First-principles data

Crystal & Symmetry & System & Theory & Remark & Result \\
\hline
CaAg$_2$GeO$_4$ & I$\bar{4}$2m & +0.8% uniaxial deformation along [100] & DFT-LDA & doubtful & reciprocal of the direction-averaged inverse hole effective mass 2.576 m_e \\
ZrWN$_2$ & R$\bar{3}$m & - & GGA-PBEsol & - & near-Fermi-level density of states (DOS, window half-width ≈ 0.2 eV) 0.457 states/eV per atom; avg. Fermi velocity v$_F$ 6.308 10⁵ m/s \\
KLiCu2Te2 & P-3m1 & - & GGA-PBE & - & V/N 23.8 Å³/atom \\
CsCl-type LiPd & - & - & DFT-LDA & - & near-Fermi-level density of states (DOS, window half-width ≈ 0.2 eV) 0.325 states/eV per atom; avg. Fermi velocity v$_F$ 7.735 10⁵ m/s; shear modulus (VRH average) 38.21 GPa; Young's modulus (Voigt–Reuss–Hill average) 101.8 GPa; elastic tensor component C$_{11}$ 132.8 GPa; elastic tensor component C$_{12}$ 85.59 GPa \\
Cs$_4$BaBr$_6$ & R$\bar{3}$c & +3.6% strain along [11$\bar{2}$0], no Poisson relaxation & GGA-PBEsol & doubtful & reciprocal of the direction-averaged inverse hole effective mass 1.633 m_e \\
SiGe$_5$N$_8$ & Pm & - & DFT-LDA & - & calculated smallest valence-to-conduction band gap at the same k-point 2.603 eV \\
alpha-Hf & - & (10$\bar{1}$0)-plane biaxial strain: +0.75% & PET-OMAD-S (machine-learned potential) & without LO-TO splitting & ω$_{max}$(Γ) 109 cm-1 \\
PdCo$_3$ & Cmmm & - & RPBE & - & V/N 12.5 Å³/atom \\